Simulation summary

According to HSE06+D3(BJ), HfS4Se2V2 [P-3m1] (same cell size and shape as HfZr2S4Se2) has a calculated band gap E_g of 0.0 eV. At the HSE06 level, Al3AsP2 [Imm2] shows a calculated band gap E_g of 2.2 eV.